[rev-vdW-DF2] the reaction C6H6* + O* → cyclo[CCHCHCHCHCH]* + OH* on Ru(0001): transition-state C–H bond length for the bond being broken = 1.52 Å, H-O bond length in the transition state (forming bond) = 1.19 Å, rigid-slab imaginary frequency at the first-order saddle point, given as a positive number = 1379 1/cm, total net Bader charge of the adsorbed species in the TS geometry = -1.13 e, zero-point energy correction to the forward activation energy = -0.15 eV